1. β-Ga2O3 (C2/m) with S on 5.56% of the O sites (3.2×10²¹ cm⁻³), periodic array of neutral dopants, site beside 3 Ga (1 of them tetrahedral), at the undoped r2SCAN lattice, no spin-orbit coupling: HSE06 on r2SCAN geometries (remark: not checked against measurements; the valence band edge is ill-defined) calculated mean energy of the S p level in the gap (above the valence band edge) 0.60 eV, calculated bottom of the S p level in the gap (above the valence band edge) 0.02 eV, calculated top of the S p level in the gap (above the valence band edge) 0.99 eV, occupancy f of the S-p gap level 100 %, share on S of the S p level in the gap 37 %